Q: What does LAK with a full core hole on r²SCAN geometries give for an O atom (neighbours Ga at 1.92 Å (which has 4 O), In at 2.03 Å (4 O), In at 2.11 Å (5 O), Zn at 2.38 Å (5 O)) in amorphous mixed oxide of indium, gallium and zinc in the atomic proportions 4:2:3 (defect-free, melt-quenched sample 6, broadened by 1 eV, energy scale aligned to the experimental peak of ZnO) (remark: such values missed their lab check; a learned potential made the glass)?
A: The onset energy of the oxygen K-edge NEXAFS spectrum at the 0.25 Mb level is 531.75 eV, the centroid energy of the O K-edge absorption spectrum between 528 and 548 eV is 538.42 eV, the oxygen K-edge absorption peak energy (1st of 3 peaks) is 533.5 eV, the energy position of oxygen K-edge XANES peak 2 of 3 is 536.5 eV and the hν at O K-edge XAS peak 3 of 3 is 545.0 eV.

Q: What does DFT-r2SCAN give for wurtzite-phase CdS (P6_3mc) with an Ga concentration of 2.8×10²⁰ cm⁻³ (1.39% of the Cd sites) (non-SOC calculation, ordered array of charge-neutral dopants, undoped r2SCAN+rVV10 cell parameters) (remark: the same calculation in HSE06 missed its lab check)?
A: The computed Δ(EC − EV) on doping for the host-like band edges is -0.032 eV.

Q: What does DD-PBE0 give for fluorine substituting for oxygen in amorphous indium gallium zinc oxide (In:Ga:Zn = 1:4:1) (on a threefold O site with Ga (1.87, 2.10 Å) and In (2.18 Å) neighbors in the defect-free host, Fermi energy at the conduction band edge, with respect to ½F2 and ½O2) (remark: a learned potential made the glass; not checked against measurements; one site in one model)?
A: The formation energy in charge state +1 is -1.21 eV.

Task: estimate the RPBE on rescaled rev-vdW-DF2 geometries result for H out-diffusion at the Mo(111) surface (H coverage 9.7 nm⁻² (5 per cell), least strongly bound atom, lowest-energy site at depth 2.15–4.3 Å → lowest-energy subsurface site at depth ≤ 2.15 Å, others stay on the surface) (remark: not checked against measurements).
Answer: overall activation barrier Ea (not ZPE-corrected) 0.17 eV

Task: estimate the HSE06 ΔSCF on r²SCAN+rVV10 geometries result for a surface O atom (bonded to H and Hf, and to Sn of the adsorbate; 0.1 Å above the adsorbate-free surface's top heavy atom) beside intact adsorbed Sn(NMe2)4 on surface-hydroxylated m-HfO2(-111) (2.3 OH_t and 2.3 OH_br per nm²) (coverage 0.76 × 10¹⁴ cm⁻²) (remark: its lab check passed, but had no case like this; at best metastable, as a reacted form is lower).
Answer: BE(O 1s) relative to E_vac of the surface prior to adsorption (single-line experimental calibration) 536.53 eV and XPS chemical shift of O 1s from the substrate component 1.33 eV

Q: What does r²SCAN ΔSCF on HSE06 geometries give for an O atom (bonded to 2 Hf at 1.99 to 2.66 Å and 1 Zr at 2.02 Å; 2.9 Å from the defect's centre; 3.1 Å into the orthorhombic Hf0.5Zr0.5O2 from the interface) at an O vacancy (charge 0; 4.5 Å into the orthorhombic Hf0.5Zr0.5O2 from the interface) in a stack of orthorhombic Hf0.5Zr0.5O2(100) on amorphous SiO2 (remark: atoms' shifts narrowly missed their lab check; one small model of the interface; the alloy is an ordered stand-in)?
A: The O 1s core-level binding-energy shift relative to the mean line inside the defect-free orthorhombic Hf0.5Zr0.5O2 is -0.76 eV.

Q: What does RPBE//r²SCAN+rVV10 give for the etch step (*Ge)GeHCl2 → *GeH + GeCl2(g) (GeCl2 leaving) on H-covered Ge(111) with one adatom bound to each topmost Ge (1.25 nm² slab model) (remark: r2SCAN+rVV10 missed its lab check on desorption)?
A: The energy change on reaction to the separated products is 0.25 eV.

Q: What does HSE06 on r²SCAN geometries give for the O atom (of those within 4 Å) whose 1s level changes most at an O vacancy holding one H (charge -1; with two electrons trapped on metals) in amorphous mixed oxide of indium, gallium and zinc in the atomic proportions 5:1:6 (remark: such values missed their lab check; a learned potential made the glass; most sites may ionize in a larger cell; some sites aren't minima in HSE06; some sites include a lasting rearrangement of the glass; most sites are probably less stable than at charge +1)?
A: The average absolute ¹⁷O quadrupole coupling constant C_Q for 28 sites is 3.30 MHz, the smallest magnitude of C_Q = e²qQ/h for ¹⁷O among 28 sites is 1.63 MHz, the largest absolute ¹⁷O quadrupole coupling constant C_Q among 28 sites is 5.69 MHz and the 1σ scatter of absolute ¹⁷O C_Q values over 28 sites is 1.32 MHz.